r²SCAN run on trigonal technetium nitride Tc3N in P-3m1 finished: G = 162 GPa, Young modulus = 421 GPa
r2SCAN+U run on orthorhombic iron niobium oxide FeNbO4 in Pmmn finished: G = 96 GPa, Young modulus = 251 GPa
r2SCAN+rVV10 run on Cs2CdGeTe4 in I-42m finished: G = 10 GPa, Young modulus = 26 GPa
r²SCAN run on monoclinic NbTlO2F2 in Pc finished: G = 20 GPa, Young modulus = 53 GPa
r²SCAN run on trigonal neodymium titanium niobium oxide NdTiNbO6 in P3 finished: G = 66 GPa, Young modulus = 171 GPa
r²SCAN run on A15 Ta3Ge in Pm-3n finished: G = 67 GPa, Young modulus = 180 GPa
r²SCAN run on monoclinic radium scandium oxide RaSc2O4 in C2/c finished: G = 65 GPa, Young modulus = 167 GPa
r²SCAN run on ThSi2-type BaGe2 in I41/amd finished: G = 22 GPa, Young modulus = 58 GPa